nitrogen substituting for oxygen in amorphous InGaZnO4, O site, original bond lengths 1.91 Å (Ga) and 2.14, 2.26, 2.33 Å (In) | r²SCAN (remark: a learned potential made the glass; not checked against measurements, and a related check on crystals missed; a single hole may be bound too weakly; one site in one model; the holes would rather be in the valence band) | donor ionization energy (+1/0): 1.40 eV | donor level (+1/0) above Ev: -0.01 eV